Calculated properties

Q: What does DFT (PBE) give for the (001) surface plane of low-temperature covellite (CuS) (13.7 Å film)?
A: The surface energy is 0.56 J/m2.

Q: What does DFT (PBE) give for Au3Be4Mg (R3)?
A: The lattice constant a is 6.445 Å and the lattice constant c is 8.848 Å.

Task: estimate the HSE06@PBE result for GeSi(11-20) (R3m) (9.9 Å film, hydrogen-capped).
Answer: calculated band gap 1.58 eV
In the lab, Si0.5Ge0.5 (alloy, amorphous) shows an optical gap of 1.43 eV (film, hydrogenated a-Si,Ge:H, about 50 at.% Ge, magnetron sputtered, Tauc plot).

Task: estimate the DFT (PBEsol) result for IrRuSi4(11-20) (R-3m) (5.7 Å film).
Answer: work function 4.84 eV

Task: estimate the r²SCAN+D3(BJ) result for the (0001) surface of hexagonal diamond Sn (P63/mmc) (3.9 Å film, hydrogen-capped).
Answer: ionization energy 5.13 eV

Q: What does r2SCAN meta-GGA give for Al3NP2 (Pm)?
A: The mean electron effective mass is 0.57 m_e.

Q: What does LAK give for a thin film exposing the (100) face of O2Zr (about 9 Å thick, with Hf for the outermost Zr)?
A: The calculated smallest direct gap is 3.751 eV.

Task: estimate the HSE03 result for an atomically thin sheet of SSeSi (P3m1) (1 layer).
Answer: calculated band gap 1.18 eV

Q: What does DFT (PBEsol) give for the Sn_In defect in BInP2 (R3m) (1 in 7)?
A: The lattice constant a is 3.614 Å, the lattice constant c is 18.90 Å, the mean distance from the doped site to its 4 nearest neighbours is 2.473 Å and the change in volume per atom is -0.253 %.

Q: What does DFT-LDA give for an atomically thin sheet of F4Pb (I4/mmm) (1 layer)?
A: The calculated smallest direct gap is 2.989 eV.

Q: What does DFT-LDA give for Al substituting for Ge (site 2 of 2) in 4H-GeC (P63mc) (under -2% of biaxial strain in the (0001) plane, 1 in 16) (remark: doubtful)?
A: The net spin moment of the cell is 0.089 μB and the largest spin moment on one atom is 0.021 μB.

Task: estimate the DFT (PBEsol) result for Ca3Hg2 (P4/mbm).
Answer: lattice constant a 8.367 Å, lattice constant c 4.167 Å, density 5.936 g/cm³, mean distance to the nearest neighbour 3.202 Å and shortest distance between two atoms 3.192 Å
When it is measured, a = 8.476, c = 4.197 Å (U3Si2 type).